DFT results

Q: What does r²SCAN+rVV10 give for Nb3O4N2Br in Pmm2?
A: The average volume per atom is 15.6 Å3/atom.

Q: What does HSE06 give for CsCuS in Cmcm?
A: The average volume per atom is 34.6 Å3/atom.

Task: estimate the isotropic Eliashberg theory in PBEsol result for CuTe in P-3m1.
Answer: T_c (isotropic Migdal–Eliashberg) 0.4 K

Task: estimate the r2SCAN result for Pd6In2B in Fm-3m.
Answer: flat-surface solar absorptance 36 %, localized surface plasmon resonance quality factor −ε_1/ε_2 at 633 nm 0.65, power reflection coefficient at 633 nm 68 % and visible light transmittance of a film 10 nm thick 28 %